Mg2Mo3O8 (P63mc), temperature: 300
functional: Boltzmann equation in PET-MAD, on a structure that the potential relaxed and DFT didn't
proportion of lattice thermal conductivity due to interband phonon tunnelling at 300 K (Boltzmann transport, machine-learned interatomic potential): 2.05 %
4ph share of the total scattering rate of heat-carrying phonons at 300 K (phonon BTE with an ML potential): 2.9 %
Λ50 at 300 K (phonon BTE, MLIP): 72.7 nm
aa component of the lattice thermal conductivity tensor at 300 K (phonon Boltzmann equation, ML interatomic potential): 20.29 W m-1 K-1
phononic thermal conductivity κph parallel to the crystallographic b axis at 300 K from the BTE with a machine learning potential (MLP): 20.29 W m-1 K-1
lattice contribution to the c-axis thermal conductivity at 300 K from Boltzmann transport theory with a machine learning potential (MLP): 9.31 W m-1 K-1

Be2SiO4 (R-3), temperature: 300, grain: 20
functional: Boltzmann equation in PET-MAD, on a structure that the potential relaxed and DFT didn't
proportion of lattice thermal conductivity due to interband phonon tunnelling at 300 K (Boltzmann transport, machine-learned interatomic potential): 1.50 %
4ph share of the total scattering rate of heat-carrying phonons at 300 K (phonon BTE with an ML potential): 2.5 %
Λ50 at 300 K (phonon BTE, MLIP): 180.5 nm
aa component of the lattice thermal conductivity tensor at 300 K (phonon Boltzmann equation, ML interatomic potential): 49.53 W m-1 K-1
phononic thermal conductivity κph parallel to the crystallographic b axis at 300 K from the BTE with a machine learning potential (MLP): 49.53 W m-1 K-1
lattice contribution to the c-axis thermal conductivity at 300 K from Boltzmann transport theory with a machine learning potential (MLP): 81.02 W m-1 K-1

As1 Mg1 Na1 (#129), temperature: 300
functional: Boltzmann equation in PET-MAD, on a structure that the potential relaxed and DFT didn't
proportion of lattice thermal conductivity due to interband phonon tunnelling at 300 K (Boltzmann transport, machine-learned interatomic potential): 6.02 %
4ph share of the total scattering rate of heat-carrying phonons at 300 K (phonon BTE with an ML potential): 18.3 %
Λ50 at 300 K (phonon BTE, MLIP): 10.3 nm
aa component of the lattice thermal conductivity tensor at 300 K (phonon Boltzmann equation, ML interatomic potential): 2.87 W m-1 K-1
phononic thermal conductivity κph parallel to the crystallographic b axis at 300 K from the BTE with a machine learning potential (MLP): 2.87 W m-1 K-1
lattice contribution to the c-axis thermal conductivity at 300 K from Boltzmann transport theory with a machine learning potential (MLP): 1.40 W m-1 K-1

Fe2TeO6 (P42/mnm), temperature: 300
functional: Boltzmann equation in PET-OMat, on a structure that the potential relaxed and DFT didn't
proportion of lattice thermal conductivity due to interband phonon tunnelling at 300 K (Boltzmann transport, machine-learned interatomic potential): 2.26 %
4ph share of the total scattering rate of heat-carrying phonons at 300 K (phonon BTE with an ML potential): 3.8 %
Λ50 at 300 K (phonon BTE, MLIP): 54.1 nm
aa component of the lattice thermal conductivity tensor at 300 K (phonon Boltzmann equation, ML interatomic potential): 14.50 W m-1 K-1
phononic thermal conductivity κph parallel to the crystallographic b axis at 300 K from the BTE with a machine learning potential (MLP): 14.50 W m-1 K-1
lattice contribution to the c-axis thermal conductivity at 300 K from Boltzmann transport theory with a machine learning potential (MLP): 20.23 W m-1 K-1

La1 Mg1 N4 Sr1 Ta1 (#14), temperature: 300
functional: Boltzmann equation in PET-OMat, on a structure that the potential relaxed and DFT didn't
proportion of lattice thermal conductivity due to interband phonon tunnelling at 300 K (Boltzmann transport, machine-learned interatomic potential): 9.12 %
4ph share of the total scattering rate of heat-carrying phonons at 300 K (phonon BTE with an ML potential): 5.3 %
Λ50 at 300 K (phonon BTE, MLIP): 34.6 nm
aa component of the lattice thermal conductivity tensor at 300 K (phonon Boltzmann equation, ML interatomic potential): 2.83 W m-1 K-1
phononic thermal conductivity κph parallel to the crystallographic b axis at 300 K from the BTE with a machine learning potential (MLP): 4.68 W m-1 K-1
lattice contribution to the c-axis thermal conductivity at 300 K from Boltzmann transport theory with a machine learning potential (MLP): 4.23 W m-1 K-1

Mg1 P2 Sn1 (#115), temperature: 300
functional: Boltzmann equation in PET-MAD, on a structure that the potential relaxed and DFT didn't
proportion of lattice thermal conductivity due to interband phonon tunnelling at 300 K (Boltzmann transport, machine-learned interatomic potential): 0.18 %
4ph share of the total scattering rate of heat-carrying phonons at 300 K (phonon BTE with an ML potential): 9.1 %
Λ50 at 300 K (phonon BTE, MLIP): 170.0 nm
aa component of the lattice thermal conductivity tensor at 300 K (phonon Boltzmann equation, ML interatomic potential): 29.22 W m-1 K-1
phononic thermal conductivity κph parallel to the crystallographic b axis at 300 K from the BTE with a machine learning potential (MLP): 29.22 W m-1 K-1
lattice contribution to the c-axis thermal conductivity at 300 K from Boltzmann transport theory with a machine learning potential (MLP): 18.95 W m-1 K-1

Mg2SnO4 (Fd-3m), temperature: 300
functional: Boltzmann equation in PET-MAD, on a structure that the potential relaxed and DFT didn't
proportion of lattice thermal conductivity due to interband phonon tunnelling at 300 K (Boltzmann transport, machine-learned interatomic potential): 5.15 %
4ph share of the total scattering rate of heat-carrying phonons at 300 K (phonon BTE with an ML potential): 2.2 %
Λ50 at 300 K (phonon BTE, MLIP): 90.0 nm
aa component of the lattice thermal conductivity tensor at 300 K (phonon Boltzmann equation, ML interatomic potential): 24.03 W m-1 K-1
phononic thermal conductivity κph parallel to the crystallographic b axis at 300 K from the BTE with a machine learning potential (MLP): 24.03 W m-1 K-1
lattice contribution to the c-axis thermal conductivity at 300 K from Boltzmann transport theory with a machine learning potential (MLP): 24.03 W m-1 K-1

Co1 Ni1 Sb2 Y1 Zr1 (#160), temperature: 300
functional: Boltzmann equation in PET-MAD, on a structure that the potential relaxed and DFT didn't
proportion of lattice thermal conductivity due to interband phonon tunnelling at 300 K (Boltzmann transport, machine-learned interatomic potential): 1.72 %
4ph share of the total scattering rate of heat-carrying phonons at 300 K (phonon BTE with an ML potential): 5.2 %
Λ50 at 300 K (phonon BTE, MLIP): 27.3 nm
aa component of the lattice thermal conductivity tensor at 300 K (phonon Boltzmann equation, ML interatomic potential): 9.79 W m-1 K-1
phononic thermal conductivity κph parallel to the crystallographic b axis at 300 K from the BTE with a machine learning potential (MLP): 9.79 W m-1 K-1
lattice contribution to the c-axis thermal conductivity at 300 K from Boltzmann transport theory with a machine learning potential (MLP): 7.76 W m-1 K-1

Co1 Hf1 Ir1 Sb2 Zr1 (#156), temperature: 300
functional: Boltzmann equation in PET-MAD, on a structure that the potential relaxed and DFT didn't
proportion of lattice thermal conductivity due to interband phonon tunnelling at 300 K (Boltzmann transport, machine-learned interatomic potential): 2.71 %
4ph share of the total scattering rate of heat-carrying phonons at 300 K (phonon BTE with an ML potential): 3.7 %
Λ50 at 300 K (phonon BTE, MLIP): 44.1 nm
aa component of the lattice thermal conductivity tensor at 300 K (phonon Boltzmann equation, ML interatomic potential): 9.11 W m-1 K-1
phononic thermal conductivity κph parallel to the crystallographic b axis at 300 K from the BTE with a machine learning potential (MLP): 9.11 W m-1 K-1
lattice contribution to the c-axis thermal conductivity at 300 K from Boltzmann transport theory with a machine learning potential (MLP): 6.39 W m-1 K-1

Mg2 O3 V1 (#164), temperature: 300
functional: Boltzmann equation in PET-OMat, on a structure that the potential relaxed and DFT didn't
proportion of lattice thermal conductivity due to interband phonon tunnelling at 300 K (Boltzmann transport, machine-learned interatomic potential): 1.64 %
4ph share of the total scattering rate of heat-carrying phonons at 300 K (phonon BTE with an ML potential): 11.5 %
Λ50 at 300 K (phonon BTE, MLIP): 17.9 nm
aa component of the lattice thermal conductivity tensor at 300 K (phonon Boltzmann equation, ML interatomic potential): 22.27 W m-1 K-1
phononic thermal conductivity κph parallel to the crystallographic b axis at 300 K from the BTE with a machine learning potential (MLP): 22.27 W m-1 K-1
lattice contribution to the c-axis thermal conductivity at 300 K from Boltzmann transport theory with a machine learning potential (MLP): 17.80 W m-1 K-1

As3 Ge2 K1 Mg8 (#164), temperature: 300
functional: Boltzmann equation in PET-MAD, on a structure that the potential relaxed and DFT didn't
proportion of lattice thermal conductivity due to interband phonon tunnelling at 300 K (Boltzmann transport, machine-learned interatomic potential): 6.80 %
4ph share of the total scattering rate of heat-carrying phonons at 300 K (phonon BTE with an ML potential): 8.8 %
Λ50 at 300 K (phonon BTE, MLIP): 20.1 nm
aa component of the lattice thermal conductivity tensor at 300 K (phonon Boltzmann equation, ML interatomic potential): 3.90 W m-1 K-1
phononic thermal conductivity κph parallel to the crystallographic b axis at 300 K from the BTE with a machine learning potential (MLP): 3.90 W m-1 K-1
lattice contribution to the c-axis thermal conductivity at 300 K from Boltzmann transport theory with a machine learning potential (MLP): 1.42 W m-1 K-1

K2BiSc5Te10 (C2/m), temperature: 300
functional: Boltzmann equation in PET-MAD, on a structure that the potential relaxed and DFT didn't
proportion of lattice thermal conductivity due to interband phonon tunnelling at 300 K (Boltzmann transport, machine-learned interatomic potential): 15.13 %
4ph share of the total scattering rate of heat-carrying phonons at 300 K (phonon BTE with an ML potential): 11.7 %
Λ50 at 300 K (phonon BTE, MLIP): 14.4 nm
aa component of the lattice thermal conductivity tensor at 300 K (phonon Boltzmann equation, ML interatomic potential): 0.51 W m-1 K-1
phononic thermal conductivity κph parallel to the crystallographic b axis at 300 K from the BTE with a machine learning potential (MLP): 1.66 W m-1 K-1
lattice contribution to the c-axis thermal conductivity at 300 K from Boltzmann transport theory with a machine learning potential (MLP): 0.90 W m-1 K-1

Na6 O4 Zn1 (#186), temperature: 300
functional: Boltzmann equation in PET-MAD, on a structure that the potential relaxed and DFT didn't
proportion of lattice thermal conductivity due to interband phonon tunnelling at 300 K (Boltzmann transport, machine-learned interatomic potential): 25.00 %
4ph share of the total scattering rate of heat-carrying phonons at 300 K (phonon BTE with an ML potential): 11.0 %
Λ50 at 300 K (phonon BTE, MLIP): 17.8 nm
aa component of the lattice thermal conductivity tensor at 300 K (phonon Boltzmann equation, ML interatomic potential): 2.44 W m-1 K-1
phononic thermal conductivity κph parallel to the crystallographic b axis at 300 K from the BTE with a machine learning potential (MLP): 2.44 W m-1 K-1
lattice contribution to the c-axis thermal conductivity at 300 K from Boltzmann transport theory with a machine learning potential (MLP): 2.82 W m-1 K-1

Rb5AlO4 (P21/c), temperature: 300
functional: Boltzmann equation in PET-MAD, on a structure that the potential relaxed and DFT didn't
proportion of lattice thermal conductivity due to interband phonon tunnelling at 300 K (Boltzmann transport, machine-learned interatomic potential): 45.98 %
4ph share of the total scattering rate of heat-carrying phonons at 300 K (phonon BTE with an ML potential): 11.1 %
Λ50 at 300 K (phonon BTE, MLIP): 6.4 nm
aa component of the lattice thermal conductivity tensor at 300 K (phonon Boltzmann equation, ML interatomic potential): 0.54 W m-1 K-1
phononic thermal conductivity κph parallel to the crystallographic b axis at 300 K from the BTE with a machine learning potential (MLP): 0.54 W m-1 K-1
lattice contribution to the c-axis thermal conductivity at 300 K from Boltzmann transport theory with a machine learning potential (MLP): 0.57 W m-1 K-1

Co1 Cu1 O2 (#166), temperature: 300
functional: Boltzmann equation in PET-MAD, on a structure that the potential relaxed and DFT didn't
proportion of lattice thermal conductivity due to interband phonon tunnelling at 300 K (Boltzmann transport, machine-learned interatomic potential): 0.14 %
4ph share of the total scattering rate of heat-carrying phonons at 300 K (phonon BTE with an ML potential): 10.5 %
Λ50 at 300 K (phonon BTE, MLIP): 147.1 nm
aa component of the lattice thermal conductivity tensor at 300 K (phonon Boltzmann equation, ML interatomic potential): 101.19 W m-1 K-1
phononic thermal conductivity κph parallel to the crystallographic b axis at 300 K from the BTE with a machine learning potential (MLP): 101.19 W m-1 K-1
lattice contribution to the c-axis thermal conductivity at 300 K from Boltzmann transport theory with a machine learning potential (MLP): 111.65 W m-1 K-1

Cs1 Cu3 O2 (#164), temperature: 300
functional: Boltzmann equation in PET-MAD, on a structure that the potential relaxed and DFT didn't
proportion of lattice thermal conductivity due to interband phonon tunnelling at 300 K (Boltzmann transport, machine-learned interatomic potential): 11.00 %
4ph share of the total scattering rate of heat-carrying phonons at 300 K (phonon BTE with an ML potential): 20.0 %
Λ50 at 300 K (phonon BTE, MLIP): 3.3 nm
aa component of the lattice thermal conductivity tensor at 300 K (phonon Boltzmann equation, ML interatomic potential): 1.48 W m-1 K-1
phononic thermal conductivity κph parallel to the crystallographic b axis at 300 K from the BTE with a machine learning potential (MLP): 1.48 W m-1 K-1
lattice contribution to the c-axis thermal conductivity at 300 K from Boltzmann transport theory with a machine learning potential (MLP): 0.58 W m-1 K-1

Rb2Pb2O3 (I213), temperature: 300
functional: Boltzmann equation in PET-MAD, on a structure that the potential relaxed and DFT didn't
proportion of lattice thermal conductivity due to interband phonon tunnelling at 300 K (Boltzmann transport, machine-learned interatomic potential): 23.75 %
4ph share of the total scattering rate of heat-carrying phonons at 300 K (phonon BTE with an ML potential): 14.6 %
Λ50 at 300 K (phonon BTE, MLIP): 22.5 nm
aa component of the lattice thermal conductivity tensor at 300 K (phonon Boltzmann equation, ML interatomic potential): 0.83 W m-1 K-1
phononic thermal conductivity κph parallel to the crystallographic b axis at 300 K from the BTE with a machine learning potential (MLP): 0.83 W m-1 K-1
lattice contribution to the c-axis thermal conductivity at 300 K from Boltzmann transport theory with a machine learning potential (MLP): 0.83 W m-1 K-1

Bi2 Nb3 Te5 (#217), temperature: 300
functional: Boltzmann equation in PET-MAD, on a structure that the potential relaxed and DFT didn't
proportion of lattice thermal conductivity due to interband phonon tunnelling at 300 K (Boltzmann transport, machine-learned interatomic potential): 2.65 %
4ph share of the total scattering rate of heat-carrying phonons at 300 K (phonon BTE with an ML potential): 1.7 %
Λ50 at 300 K (phonon BTE, MLIP): 83.5 nm
aa component of the lattice thermal conductivity tensor at 300 K (phonon Boltzmann equation, ML interatomic potential): 5.76 W m-1 K-1
phononic thermal conductivity κph parallel to the crystallographic b axis at 300 K from the BTE with a machine learning potential (MLP): 5.76 W m-1 K-1
lattice contribution to the c-axis thermal conductivity at 300 K from Boltzmann transport theory with a machine learning potential (MLP): 5.76 W m-1 K-1

Cs3 In1 Sb2 (#71), temperature: 300
functional: Boltzmann equation in PET-MAD, on a structure that the potential relaxed and DFT didn't
proportion of lattice thermal conductivity due to interband phonon tunnelling at 300 K (Boltzmann transport, machine-learned interatomic potential): 25.00 %
4ph share of the total scattering rate of heat-carrying phonons at 300 K (phonon BTE with an ML potential): 12.0 %
Λ50 at 300 K (phonon BTE, MLIP): 9.5 nm
aa component of the lattice thermal conductivity tensor at 300 K (phonon Boltzmann equation, ML interatomic potential): 0.25 W m-1 K-1
phononic thermal conductivity κph parallel to the crystallographic b axis at 300 K from the BTE with a machine learning potential (MLP): 0.23 W m-1 K-1
lattice contribution to the c-axis thermal conductivity at 300 K from Boltzmann transport theory with a machine learning potential (MLP): 0.30 W m-1 K-1

Ba1 Cu1 O2 (#123), temperature: 300
functional: Boltzmann equation in PET-OMat, on a structure that the potential relaxed and DFT didn't
proportion of lattice thermal conductivity due to interband phonon tunnelling at 300 K (Boltzmann transport, machine-learned interatomic potential): 5.67 %
4ph share of the total scattering rate of heat-carrying phonons at 300 K (phonon BTE with an ML potential): 7.3 %
Λ50 at 300 K (phonon BTE, MLIP): 10.6 nm
aa component of the lattice thermal conductivity tensor at 300 K (phonon Boltzmann equation, ML interatomic potential): 4.02 W m-1 K-1
phononic thermal conductivity κph parallel to the crystallographic b axis at 300 K from the BTE with a machine learning potential (MLP): 4.02 W m-1 K-1
lattice contribution to the c-axis thermal conductivity at 300 K from Boltzmann transport theory with a machine learning potential (MLP): 2.70 W m-1 K-1

Ge1 Pb3 Rb4 (#218), temperature: 300
functional: Boltzmann equation in PET-MAD, on a structure that the potential relaxed and DFT didn't
proportion of lattice thermal conductivity due to interband phonon tunnelling at 300 K (Boltzmann transport, machine-learned interatomic potential): 37.13 %
4ph share of the total scattering rate of heat-carrying phonons at 300 K (phonon BTE with an ML potential): 9.7 %
Λ50 at 300 K (phonon BTE, MLIP): 26.9 nm
aa component of the lattice thermal conductivity tensor at 300 K (phonon Boltzmann equation, ML interatomic potential): 0.21 W m-1 K-1
phononic thermal conductivity κph parallel to the crystallographic b axis at 300 K from the BTE with a machine learning potential (MLP): 0.21 W m-1 K-1
lattice contribution to the c-axis thermal conductivity at 300 K from Boltzmann transport theory with a machine learning potential (MLP): 0.21 W m-1 K-1

Ag1 Au1 La2 O6 (#28), temperature: 300
functional: Boltzmann equation in PET-MAD, on a structure that the potential relaxed and DFT didn't
proportion of lattice thermal conductivity due to interband phonon tunnelling at 300 K (Boltzmann transport, machine-learned interatomic potential): 3.57 %
4ph share of the total scattering rate of heat-carrying phonons at 300 K (phonon BTE with an ML potential): 3.4 %
Λ50 at 300 K (phonon BTE, MLIP): 70.7 nm
aa component of the lattice thermal conductivity tensor at 300 K (phonon Boltzmann equation, ML interatomic potential): 9.81 W m-1 K-1
phononic thermal conductivity κph parallel to the crystallographic b axis at 300 K from the BTE with a machine learning potential (MLP): 6.31 W m-1 K-1
lattice contribution to the c-axis thermal conductivity at 300 K from Boltzmann transport theory with a machine learning potential (MLP): 6.29 W m-1 K-1

Cd2 Ga2 K5 Se8 Tl1 (#4), temperature: 300
functional: Boltzmann equation in PET-MAD, on a structure that the potential relaxed and DFT didn't
proportion of lattice thermal conductivity due to interband phonon tunnelling at 300 K (Boltzmann transport, machine-learned interatomic potential): 66.71 %
4ph share of the total scattering rate of heat-carrying phonons at 300 K (phonon BTE with an ML potential): 20.0 %
Λ50 at 300 K (phonon BTE, MLIP): 3.5 nm
aa component of the lattice thermal conductivity tensor at 300 K (phonon Boltzmann equation, ML interatomic potential): 0.22 W m-1 K-1
phononic thermal conductivity κph parallel to the crystallographic b axis at 300 K from the BTE with a machine learning potential (MLP): 0.32 W m-1 K-1
lattice contribution to the c-axis thermal conductivity at 300 K from Boltzmann transport theory with a machine learning potential (MLP): 0.19 W m-1 K-1

Cu3 Ge1 O4 (#15), temperature: 300
functional: Boltzmann equation in PET-OMat, on a structure that the potential relaxed and DFT didn't
proportion of lattice thermal conductivity due to interband phonon tunnelling at 300 K (Boltzmann transport, machine-learned interatomic potential): 26.62 %
4ph share of the total scattering rate of heat-carrying phonons at 300 K (phonon BTE with an ML potential): 19.9 %
Λ50 at 300 K (phonon BTE, MLIP): 8.3 nm
aa component of the lattice thermal conductivity tensor at 300 K (phonon Boltzmann equation, ML interatomic potential): 1.37 W m-1 K-1
phononic thermal conductivity κph parallel to the crystallographic b axis at 300 K from the BTE with a machine learning potential (MLP): 1.59 W m-1 K-1
lattice contribution to the c-axis thermal conductivity at 300 K from Boltzmann transport theory with a machine learning potential (MLP): 1.75 W m-1 K-1

CsCuGeTe2Se (P4cc), temperature: 300
functional: Boltzmann equation in PET-MAD, on a structure that the potential relaxed and DFT didn't
proportion of lattice thermal conductivity due to interband phonon tunnelling at 300 K (Boltzmann transport, machine-learned interatomic potential): 57.69 %
4ph share of the total scattering rate of heat-carrying phonons at 300 K (phonon BTE with an ML potential): 15.7 %
Λ50 at 300 K (phonon BTE, MLIP): 2.7 nm
aa component of the lattice thermal conductivity tensor at 300 K (phonon Boltzmann equation, ML interatomic potential): 0.21 W m-1 K-1
phononic thermal conductivity κph parallel to the crystallographic b axis at 300 K from the BTE with a machine learning potential (MLP): 0.21 W m-1 K-1
lattice contribution to the c-axis thermal conductivity at 300 K from Boltzmann transport theory with a machine learning potential (MLP): 0.44 W m-1 K-1

BeB2CN4 (I-42m), temperature: 300
functional: Boltzmann equation in PET-MAD, on a structure that the potential relaxed and DFT didn't
proportion of lattice thermal conductivity due to interband phonon tunnelling at 300 K (Boltzmann transport, machine-learned interatomic potential): 0.08 %
4ph share of the total scattering rate of heat-carrying phonons at 300 K (phonon BTE with an ML potential): 1.0 %
Λ50 at 300 K (phonon BTE, MLIP): 293.4 nm
aa component of the lattice thermal conductivity tensor at 300 K (phonon Boltzmann equation, ML interatomic potential): 566.63 W m-1 K-1
phononic thermal conductivity κph parallel to the crystallographic b axis at 300 K from the BTE with a machine learning potential (MLP): 566.63 W m-1 K-1
lattice contribution to the c-axis thermal conductivity at 300 K from Boltzmann transport theory with a machine learning potential (MLP): 524.62 W m-1 K-1

Ba1 Mg2 P2 (#164), temperature: 300, grain: 50
functional: Boltzmann equation in PET-MAD, on a structure that the potential relaxed and DFT didn't
proportion of lattice thermal conductivity due to interband phonon tunnelling at 300 K (Boltzmann transport, machine-learned interatomic potential): 1.34 %
4ph share of the total scattering rate of heat-carrying phonons at 300 K (phonon BTE with an ML potential): 4.5 %
Λ50 at 300 K (phonon BTE, MLIP): 53.2 nm
aa component of the lattice thermal conductivity tensor at 300 K (phonon Boltzmann equation, ML interatomic potential): 6.73 W m-1 K-1
phononic thermal conductivity κph parallel to the crystallographic b axis at 300 K from the BTE with a machine learning potential (MLP): 6.73 W m-1 K-1
lattice contribution to the c-axis thermal conductivity at 300 K from Boltzmann transport theory with a machine learning potential (MLP): 5.27 W m-1 K-1

Be1 Cl8 Li6 (#216), temperature: 300
functional: Boltzmann equation in PET-MAD, on a structure that the potential relaxed and DFT didn't
proportion of lattice thermal conductivity due to interband phonon tunnelling at 300 K (Boltzmann transport, machine-learned interatomic potential): 24.00 %
4ph share of the total scattering rate of heat-carrying phonons at 300 K (phonon BTE with an ML potential): 10.0 %
Λ50 at 300 K (phonon BTE, MLIP): 8.4 nm
aa component of the lattice thermal conductivity tensor at 300 K (phonon Boltzmann equation, ML interatomic potential): 1.16 W m-1 K-1
phononic thermal conductivity κph parallel to the crystallographic b axis at 300 K from the BTE with a machine learning potential (MLP): 1.16 W m-1 K-1
lattice contribution to the c-axis thermal conductivity at 300 K from Boltzmann transport theory with a machine learning potential (MLP): 1.16 W m-1 K-1

Cu1 In3 La6 Te14 (#143), temperature: 300
functional: Boltzmann equation in PET-MAD, on a structure that the potential relaxed and DFT didn't
proportion of lattice thermal conductivity due to interband phonon tunnelling at 300 K (Boltzmann transport, machine-learned interatomic potential): 26.42 %
4ph share of the total scattering rate of heat-carrying phonons at 300 K (phonon BTE with an ML potential): 6.0 %
Λ50 at 300 K (phonon BTE, MLIP): 22.7 nm
aa component of the lattice thermal conductivity tensor at 300 K (phonon Boltzmann equation, ML interatomic potential): 0.52 W m-1 K-1
phononic thermal conductivity κph parallel to the crystallographic b axis at 300 K from the BTE with a machine learning potential (MLP): 0.52 W m-1 K-1
lattice contribution to the c-axis thermal conductivity at 300 K from Boltzmann transport theory with a machine learning potential (MLP): 0.51 W m-1 K-1

AgGaTeS (Pna21), temperature: 300
functional: Boltzmann equation in PET-MAD, on a structure that the potential relaxed and DFT didn't
proportion of lattice thermal conductivity due to interband phonon tunnelling at 300 K (Boltzmann transport, machine-learned interatomic potential): 11.67 %
4ph share of the total scattering rate of heat-carrying phonons at 300 K (phonon BTE with an ML potential): 19.1 %
Λ50 at 300 K (phonon BTE, MLIP): 53.9 nm
aa component of the lattice thermal conductivity tensor at 300 K (phonon Boltzmann equation, ML interatomic potential): 0.84 W m-1 K-1
phononic thermal conductivity κph parallel to the crystallographic b axis at 300 K from the BTE with a machine learning potential (MLP): 0.72 W m-1 K-1
lattice contribution to the c-axis thermal conductivity at 300 K from Boltzmann transport theory with a machine learning potential (MLP): 1.02 W m-1 K-1

MgHfO2F2 (Cmmm), temperature: 300, grain: 20
functional: Boltzmann equation in PET-MAD, on a structure that the potential relaxed and DFT didn't
proportion of lattice thermal conductivity due to interband phonon tunnelling at 300 K (Boltzmann transport, machine-learned interatomic potential): 1.00 %
4ph share of the total scattering rate of heat-carrying phonons at 300 K (phonon BTE with an ML potential): 5.0 %
Λ50 at 300 K (phonon BTE, MLIP): 38.4 nm
aa component of the lattice thermal conductivity tensor at 300 K (phonon Boltzmann equation, ML interatomic potential): 11.06 W m-1 K-1
phononic thermal conductivity κph parallel to the crystallographic b axis at 300 K from the BTE with a machine learning potential (MLP): 15.79 W m-1 K-1
lattice contribution to the c-axis thermal conductivity at 300 K from Boltzmann transport theory with a machine learning potential (MLP): 24.52 W m-1 K-1

Ge2 O9 Ta2 (#167), temperature: 300, grain: 20
functional: Boltzmann equation in PET-MAD, on a structure that the potential relaxed and DFT didn't
proportion of lattice thermal conductivity due to interband phonon tunnelling at 300 K (Boltzmann transport, machine-learned interatomic potential): 7.00 %
4ph share of the total scattering rate of heat-carrying phonons at 300 K (phonon BTE with an ML potential): 6.0 %
Λ50 at 300 K (phonon BTE, MLIP): 71.2 nm
aa component of the lattice thermal conductivity tensor at 300 K (phonon Boltzmann equation, ML interatomic potential): 6.74 W m-1 K-1
phononic thermal conductivity κph parallel to the crystallographic b axis at 300 K from the BTE with a machine learning potential (MLP): 6.74 W m-1 K-1
lattice contribution to the c-axis thermal conductivity at 300 K from Boltzmann transport theory with a machine learning potential (MLP): 8.78 W m-1 K-1